With non-spin-polarized r2SCAN+rVV10//rev-vdW-DF2, we obtain for the carbon-depositing step CNH* → NH* + C* on the (101̄1) face of ruthenium (remark: the same calculation in rev-vdW-DF2 missed its lab check; these minima needn't be the lowest) a forward reaction barrier relative to the local minimum directly before the TS of 0.637 eV and an Ea,rev from the local minimum directly following the TS of 1.016 eV.